DFT results

AlI3 (P21/c); r2SCAN+rVV10; shear modulus 6 GPa; E-modulus 14 GPa
TiV4W8Hg2 (C2/m); GGA-PBEsol; magnetic moment 0.0 μ_B/atom
tetragonal AgNdCl4 (I41/a); HSE (remark: 4f levels left out); calculated band gap 4.7 eV
orthorhombic SnNi2Y2 (Immm); r²SCAN; volume per atom 20 Å^3/atom
TaI3Br (C2/m), (20-1) surface; r²SCAN; valence band maximum below the vacuum level 5.6 eV
Zn2Ga2O5 (R3m); r²SCAN; magnetic moment 0.0 μ_B/atom
tetragonal GaCoSc2 (P4/mmm); r²SCAN; maximum magnetic moment on an individual atom 1.49 μ_B; spontaneous magnetization 0.00 T; abs(P(E_F)) 0.00 %; energy change from FM to the most stable non-FM ordering -30 meV per magnetic atom
tetragonal NiMg5Cu2O8 (P4/mmm); r2SCAN+U; heat of formation -2.2 eV atom⁻¹
B7C2N7 (Cm); r²SCAN; magnetic moment 0.0 μ_B/atom
RbY3Hf2O9 (P21/m); r2SCAN+rVV10; K_0 133 GPa
orthorhombic Ni2ZrY (Amm2), (110) surface, no spin; GGA-PBEsol; surface formation energy 1.5 J m⁻²
trigonal BiTe2 (P-3m1), (11-20) surface; r2SCAN+rVV10; surface formation energy 0.3 J m⁻²
cubic AlVFe2 (Fm-3m); r²SCAN; K_0 239 GPa
Ba2SrH4(CN2) (P4/mbm); r²SCAN; volume per atom 18 Å^3/atom
NiGeTeO6 (P312); r2SCAN+U; volume per atom 11 Å^3/atom
La2Pd6Si (R-3m), (0001) surface; r²SCAN; WF 4.1 eV